Computed values

Q: What does transition-state theory on RPBE//r2SCAN+rVV10 give for the reaction C2H4(g) → C2H4* (addition to dangling bonds; one C atom bonds to each site) at the two atoms of one dimer (bare Ge and bare Ge) on H-terminated Ge(001)-(2×1) except at the reaction site (in-plane supercell area 2.56 nm²) (remark: r2SCAN+rVV10 missed its lab check on barriers)?
A: The log₁₀ of the rate of crossing the barrier from the gas, per free site, in s⁻¹, at p = 1 Torr and T = 300 °C is -0.4, the log₁₀ of the rate of crossing the barrier from the gas, per free site, in s⁻¹, at p = 1 Torr and T = 400 °C is 0.0 and the log₁₀ of the rate of crossing the barrier from the gas, per free site, in s⁻¹, at p = 1 Torr and T = 500 °C is 0.2.

Q: What does r2SCAN + harmonic transition-state theory give for regular Ga-O bonding site near the all-amorphous interface of Al₂O₃ on InGa₃Zn₂O₈ (0.9 Å into the amorphous InGa3Zn2O8 from interface 2, total charge 0, reaction: Ga-O + H2 → Ga-H + H-O) (remark: one path at one site in one model; only H's modes are counted; no tunnelling; not checked against measurements)?
A: The k_H/k_D for the forward reaction at 125 °C is 1.7, the k_H/k_D for the forward reaction at 400 °C is 1.8, the ratio of reverse rate constants for H and D, k_r(H)/k_r(D), at 125 °C is 2.7 and the ratio of reverse rate constants for H and D, k_r(H)/k_r(D), at 400 °C is 2.0.

Task: estimate the B3LYP-D4/C-PCM result for the first transition state in the aqueous cleavage of the Sn-O bond of Sn(CH3)(OH)2-OSn(OH)2CH3 (a cluster model of a tin-oxo resist) by H2PO4⁻ (3 further explicit waters, etchant at 1 mol/L, a path on which the metal first binds the new group; at this point: Sn-O forms) (remark: the vibrations don't confirm a saddle).
Answer: internuclear distance of the scissile Sn–O bond to the leaving group 1.996 Å, imaginary frequency magnitude 25 cm-1, bond-forming Sn–O distance 3.528 Å and ∠(forming bond, bond to LG) 68 degrees

Task: estimate the r2SCAN+rVV10//rev-vdW-DF2 result for the reaction Ti(cyclo[CCHCHCHCH])(N(CH3)2)3* → Ti(N(CH3)2)3* + cyclo[CCHCHCHCH]* on Al-terminated γ-TiAl(110) (remark: the same calculation in rev-vdW-DF2 missed its lab check; the energy of spin polarization is rev-vdW-DF2's; a lower path, on which other bonds change too, may exist; the barrier may be too low, as DFT didn't follow the whole path; the slab's lower magnetic state isn't used).
Answer: barrier height from the adsorbed reactant to the transition state 0.60 eV

Task: estimate the r2SCAN+rVV10 result for Hf(NEtMe)4 adsorbed on β-Si3N4(0001) with 6.0 F and 6.0 NH per nm² (undissociated, 0.67 molecules/nm²).
Answer: slab deformation energy 0.00 eV, deformation energy of the adsorbate 0.02 eV, E_int between the deformed adsorbate and surface -0.77 eV and change in nonlocal dispersion energy on adsorption -0.61 eV

Q: What does r2SCAN give for an In atom (bonded to 5 O; 2.94 Å from the defect) at interstitial H (charge -1; as H on metal; nearest metals In at 1.7 Å, Ga at 2.9 Å, In at 2.9 Å, Ga at 3.4 Å and Ga at 3.5 Å) in amorphous InGaZnO4 of low density (5.53 g/cm³) (remark: such values missed their lab check, which had only other elements; a learned potential made the glass; usually not the lowest form at this charge; includes a lasting rearrangement of the glass)?
A: The quadrupole coupling constant C_Q of ¹¹⁵In is -193 MHz and the EFG asymmetry parameter η is 0.70.

Q: What does r2SCAN+rVV10 give for the MoO₂Cl₂ adsorption complex on clean Ni(111) (undissociated, 1.20 molecules/nm²) (remark: at best metastable, as a reacted form is lower in r2SCAN+rVV10)?
A: The slab deformation energy is 0.28 eV, the deformation energy of the adsorbate is 3.73 eV, the E_int between the deformed adsorbate and surface is -6.45 eV, the change in nonlocal dispersion energy on adsorption is -0.66 eV, the ΔE_ZPE on adsorption is -0.01 eV and the highest adsorbate harmonic frequency is 993 cm-1.

Q: What does ωB97X-D3(BJ) give for gaseous Si(vinyl)F2⁻ (singlet, anion of: difluoro(vinyl)silicon)?
A: The Si–C interatomic distance (central atom to ligand) is 1.938 Å, the Si–F interatomic distance (central atom to ligand) is 1.688 Å, the θ_C-Si-F is 96 degrees and the θ(F–Si–F) is 97 degrees.

Task: estimate the rev-vdW-DF2 result for MeCp adsorbed on Ru(0001) (remark: this method missed its lab check).
Answer: formation energy relative to CH₄(g) and H₂(g) 4.00 eV

Task: estimate the PBE0-D3(BJ)//ωB97X-D3(BJ) result for gas-phase Cr(CO)₃ fragmentation yielding Cr(CO)₂ and CO (remark: not checked against measurements; a ground state's spin is unsure).
Answer: BDE(0 K) 1.28 eV

Task: estimate the B2GP-PLYP-D3(BJ)//ωB97X-D3(BJ) result for gaseous BEt2 (name: diethylboron).
Answer: adiabatic ionization potential 5.84 eV

Q: What does ωB97X-D3(BJ) give for gaseous GaMe2(NHMe)⁻ (doublet, anion of: dimethyl(methylamido)gallium) (remark: the ion is at best metastable)?
A: The q_Hirshfeld(Ga) is 0.05 e, the sum of Hirshfeld atomic charges within each CH3 ligand is -0.33 e, the Hirshfeld charge on the methylamido ligand is -0.39 e, the Hirshfeld spin population on the Ga atom is 0.70, the Hirshfeld spin density on each methyl ligand is 0.1 and the Hirshfeld spin population on the methylamido ligand is 0.11.

Q: What does transition-state theory on r2SCAN+rVV10 give for the reaction O-H* + Hf(NMe2)4 → O-Hf(NMe2)3* + HNMe2 (with further changes of bonds; Hf(NMe2)4 = tetrakis(dimethylamido)hafnium) on TiN(111), with a full layer of O in the places of the next N, and H on one O in three (0.93 nm² cell, gas at 10 Pa) (remark: this method missed its lab check on sticking probabilities; a lower, reacted state exists; an upper limit; no saddle was found)?
A: The log10 of the probability of reaction per gas-surface collision at 250 °C is 0.0.

Task: estimate the r2SCAN+rVV10 result for the reaction Zr-O + H2 → Zr-H + H-O of one molecule with one Zr-O bond in ZrO₂ glass (at one 2.16 Å bond picked for a low product, with the attacked Zr bonded to 6 O, and the leaving O to 3 Zr at angles of 101° and 102° to the bond, before the molecule comes) (remark: a learned potential made the glass).
Answer: q_Bader(attacked Zr) 2.65 e and Bader charge on the leaving O atom -1.35 e

Q: What does r2SCAN give for a vacancy of C next to a vacancy of C in 4H-SiC (space group P63mc) (on the quasi-cubic site of C and the quasi-cubic site of C, net spin 0 μB at charge 0 and 1 μB at charge -1) (remark: from an extrapolated curve; such barriers missed their lab check, and real ones can be far lower)?
A: The E_b,n (classical, CC diagram, q = 0 before capture) is 0.06 eV.

Task: estimate the r2SCAN result for H at an interstitial site in amorphous In-Zn oxide (In:Zn = 5:1 at. ratio) (charge +1, hydroxyl O bonded to In at 2.17, 2.25 and 2.25 Å, next O at 1.87 Å from H) (remark: a learned potential made the glass; this method's wavenumbers just missed their lab check).
Answer: ν_O-H (harmonic) 3296 cm-1, d_O-H 0.987 Å and Q_B(H) 0.61 e

Task: estimate the PBEsol on HSE06 geometries result for a W interstitial in monoclinic HfO₂ (charge +3, spin 1/2, about C1 symmetry, nucleus: O with 1 W at 2.03 Å and 3 Hf at 2.14 to 2.22 Å, 2.03 Å from the atom with the most spin).
Answer: ¹⁷O isotropic hyperfine coupling constant 0.66 MHz, A_dip(¹⁷O) (A∥ = A_iso + 2A_dip) -4.20 MHz, ¹⁷O NQCC -2.47 MHz and local spin population from Voronoi analysis 0.038 electrons

Task: estimate the RPBE result for a single Ru adatom on 3% biaxially tensile-strained Cu(111) (remark: not checked against measurements).
Answer: lowest hopping diffusion barrier 0.016 eV

Q: What does transition-state theory on HSE06-D3(BJ)//r2SCAN+rVV10 give for (cyclopentadienyl)tris(dimethylamido)hafnium adsorbed on a full inhibitor layer of bis(dimethylamino)dimethylsilane (bound by SiMe2(NMe2)2 + H* → SiC4H12N* + C2H7N; 2.1 per nm²) on amorphous SiO2 with 4.1 OH per nm² (1.45 nm² cell) (remark: not checked against measurements; one patch of a glass that a learned potential made; the slab has a lower form; with estimated vibrations)?
A: The activation energy of non-dissociative desorption at 250 °C (Arrhenius) is 0.74 eV, the log10 of the molecular desorption rate constant in s⁻¹ at 150 °C is 10.2, the log10 of the molecular desorption rate constant in s⁻¹ at 250 °C is 11.9 and the log10 of the molecular desorption rate constant in s⁻¹ at 350 °C is 13.1.

Task: estimate the r2SCAN+rVV10 result for PhSH adsorbed on amorphous Si2N2O with 1.7 NH2, 3.4 OH and 3.4 NH per nm² (undissociated, 0.85 molecules/nm²) (remark: not checked against measurements; one small patch, and a learned potential made the glass; the surface is metastable, as it has a lower form).
Answer: adsorption energy, defined as E(adsorbate/surface) − E(surface) − E(free adsorbate) -0.76 eV

Q: What does r2SCAN+rVV10 give for adsorbed CO₂ on clean NiAl(110) (undissociated, 1.08 molecules/nm²) (remark: this method missed its lab check; at best metastable, as a reacted form is lower in r2SCAN+rVV10)?
A: The adsorption energy, defined as E(adsorbate/surface) − E(surface) − E(free adsorbate) is -0.82 eV.

Task: estimate the transition-state theory on rev-vdW-DF2//r2SCAN+rVV10 result for the reaction C4H9* + NH3 → C4H10 + NH2* at a full inhibitor layer of butanethiol (bound by BuSH → C4H9* + S* + ½ H2; 2.7 per nm²) on clean (110) surface of tungsten (1.48 nm² supercell, gas pressure 10 Pa) (remark: r2SCAN+rVV10 missed its lab check on layers' densities and losses; includes a rearrangement of the surface).
Answer: Arrhenius activation energy for reaction from the adsorbed state (250 °C) 0.81 eV and log10 of the rate constant from the adsorbed state in s⁻¹ at 250 °C 6.0

Q: What does r2SCAN+rVV10 give for the reaction InMe3 → InC2H6* + CH3* (InMe3 = trimethylindium) on amorphous Al₂O₃ with 7.2×10¹⁴ OH/cm² (in-plane cell area 1.11 nm²) (remark: not checked against measurements; one patch of a glass that a learned potential made; the slab has a lower form)?
A: The reaction energy to the adsorbed products relative to the separated reactants (annealed surface) is -1.51 eV.

Task: estimate the r2SCAN-D4//ωB97X-D3(BJ) result for the gas-phase dissociative ionization e⁻ + V(OiPr)3 → V(OiPr)2⁺ + OiPr + 2 e⁻ (remark: not checked against measurements).
Answer: thermochemical threshold E_th(0 K) 10.48 eV